Computed values

the reaction CH3NCH* → CH3N* + CH* on Si/Ti-terminated Ti5Si3(0001); rev-vdW-DF2 (remark: the program warned about an electronic state); transition-state C–N bond length for the bond being broken 2.15 Å; abs(ν_imag) at the TS, rigid slab 242 cm⁻¹; total net Bader charge of the adsorbed species in the TS geometry -1.99 e; ZPE correction to the forward barrier -0.10 eV
the reaction tmeda* → CH3N(CH3)CH2CH2* + N(CH3)2* on Al-terminated Ni2Al3(10-11), tmeda: tetramethylethylenediamine; rev-vdW-DF2; transition-state C–N bond length for the bond being broken 2.28 Å; abs(ν_imag) at the TS, rigid slab 250 cm⁻¹; total net Bader charge of the adsorbed species in the TS geometry -0.91 e; ZPE correction to the forward barrier -0.21 eV